At the r2SCAN+rVV10 level, monoclinic La₂GeTe₄ in P2₁/m shows an energy of formation of -1.30 eV/atom.
At the r2SCAN+U level, triclinic RhVOF₄ in P-1 (remark: the magnetic order is undecided) shows a net moment of 0.29 μB/atom.
According to r2SCAN meta-GGA, tetragonal ZnGaAlO₄ in P4₁22 has an energy of formation of -2.41 eV/atom.
At the the RPA on the bulk modulus (on r2SCAN's orbitals) level, Zr4C3N in R-3m shows a bulk modulus by the RPA of 242 GPa.
According to r2SCAN meta-GGA, trigonal VMn₂ in P-3m1 has a net moment of 0.31 μB/atom.
According to r2SCAN meta-GGA, monoclinic InGaO in P2₁/c has a density of 5.79 g/cm³, a cohesive energy of 3.86 eV/atom and a states at Fermi level of 0.10 per eV per atom.
At the r2SCAN meta-GGA level, monoclinic Hf₃PtC₂ in C2/m shows a density of 14.22 g/cm³, a cohesive energy of 7.72 eV/atom and a states at Fermi level of 0.303 per eV per atom.
At the r2SCAN+rVV10 level, orthorhombic CuGaSiP₃ in Pnnm (spin polarization neglected) shows a density of 3.84 g/cm³, a cohesive energy of 4.04 eV/atom and a states at Fermi level of 0.106 per eV per atom.